Calculated properties

- (10-10) surface of AlN with one NH2 group on each outermost aluminum atom and one hydrogen atom on each outermost nitrogen atom, reaction N-AlMeCl* + H → N-AlMe* + HCl (ligand's removal by a hydrogen atom; following N-H* + AlMe2Cl → N-AlMeCl* + CH4; the grafted Al is bonded to one N and one NH2 of the surface), lateral cell size 0.93 nm²: HSE06-D3(BJ)//r²SCAN+rVV10 (remark: not checked against measurements; a lower path may exist; no saddle was found) ΔE‡ relative to the adsorbed reactants 1.39 eV
- zinc-blende gallium(III) phosphide, hydrogen interstitial defect (H(i)), total magnetic moment 1 μB for q = 0 and 0 μB for q = -1, metastable configuration at q = 0: DFT-r2SCAN (remark: one charge is never the lowest (negative U); such values missed their lab check) reorganisation energy λ for q = 0, starting at the q = -1 equilibrium geometry 0.43 eV, Huang–Rhys factor S for relaxation in charge state 0 from the geometry of charge state -1 25, effective phonon energy ħΩ in charge state 0, along the 0/-1 configuration coordinate 16 meV, reorganisation energy λ for q = -1, starting at the q = 0 equilibrium geometry 0.42 eV, Huang–Rhys factor S for relaxation in charge state -1 from the geometry of charge state 0 18, effective phonon energy ħΩ in charge state -1, along the 0/-1 configuration coordinate 22 meV
- conversion of H2O and SiH2(OH)2 to SiH(OH)3 and H2 in an aqueous medium, 1 molar in pure water, molecules treated as undissociated, explicit solvent omitted: LC-ωPBE-D3(BJ)/SMD//B3LYP-D4 (remark: checked against only a few measurements) ΔG_rxn at 25 °C -87.0 kJ/mol
- a-InZnO (In:Zn = 5:1), Zn atom (bonded to 4 O; 3.37 Å from the defect) at interstitial H (charge -1; as a hydroxyl; nearest metals In at 2.6 Å, In at 3.0 Å, In at 3.0 Å, In at 3.3 Å and In at 3.3 Å): DFT-r2SCAN (remark: such values missed their lab check; a learned potential made the glass; the structure isn't a minimum in HSE06; it may ionize in a larger cell; metals trap two of the electrons, and in HSE06 such forms are almost never as stable as charge +1; includes a lasting rearrangement of the glass) ⁶⁷Zn C_Q -21.7 MHz, EFG asymmetry parameter η 0.56